Calculated properties

Q: What does PBE give for TiSe2O6 (space group P21/c) (-1.5% biaxial strain in the (100) plane)?
A: The softest optical mode frequency at q = 0 (negative if unstable) is 28.59 cm⁻¹.

Task: estimate the SevenNet-l3i5 (machine-learned potential) result for rhombohedral Ta₂VN₃ (space group R32, no. 155).
Answer: softest optical mode frequency at q = 0 (negative if unstable) 133.1 cm⁻¹